Calculated properties

W5Mo3 (R32), (10-10) surface, 10.2 Å film by MACE-MPA-0 (machine-learned potential) => surface energy σ 3.16 J m-2
Nb2SnTe6 (C2/m) by r²SCAN+rVV10 => ΔH_f -0.40 eV atom⁻¹